Calculations on C diffusing along a symmetric Σ5 (310)[001] tilt boundary in BCC niobium with RPBE (remark: the same calculation in r2SCAN missed its lab check) yield an energy penalty for substitutional occupancy by C relative to its most stable state there of 1.73 eV and a relative energy of interstitial C, referenced to the most stable C state there of 0.00 eV.
With RPBE, we obtain for C diffusion along the Σ3 (112)[1-10] symmetric tilt grain boundary in bcc W (remark: the same calculation in r2SCAN missed its lab check) an energy penalty for substitutional occupancy by C relative to its most stable state there of 2.32 eV and a relative energy of interstitial C, referenced to the most stable C state there of 0.00 eV.
With RPBE, we obtain for C diffusion in Rh (bulk) (remark: the same calculation in r2SCAN missed its lab check) an energy penalty for substitutional occupancy by C relative to its most stable state there of 1.27 eV and a relative energy of interstitial C, referenced to the most stable C state there of 0.00 eV.